First-principles data

Q: What does SevenNet-l3i5 (machine-learned potential) give for Mg5ZnGe3O12 (P1)?
A: The enthalpy of formation is -2.19 eV atom⁻¹.

Q: What does PET-MAD-S 1.6 (machine-learned potential) give for Pd2CuAl (I4/mmm, No. 139)?
A: The enthalpy of formation is -0.64 eV atom⁻¹.

Q: What does SevenNet-l3i5 (machine-learned potential) give for ordered Ge1.5Sn1.5Pb (C2, No. 5)?
A: The enthalpy of formation is 0.12 eV atom⁻¹.

Task: estimate the SevenNet-l3i5+D3(BJ) (machine-learned potential) result for ordered Sn1.5Si1.5N4 (Imm2, No. 44).
Answer: enthalpy of formation -0.37 eV atom⁻¹

Task: estimate the r2SCAN+rVV10 result for ZrOsFeSn (P-43m, No. 215).
Answer: enthalpy of formation -0.18 eV atom⁻¹

Q: What does MACE-MPA-0 (machine-learned potential) give for Cu2InSi (P21/m, No. 11)?
A: The enthalpy of formation is 0.04 eV atom⁻¹.

Task: estimate the MACE-MPA-0 (machine-learned potential) result for Y2Pt6P (R-3m, No. 166).
Answer: enthalpy of formation -1.02 eV atom⁻¹

Q: What does DFT (PBEsol) give for Au2Ag3In2 (C2/m, No. 12)?
A: The enthalpy of formation is -0.09 eV atom⁻¹.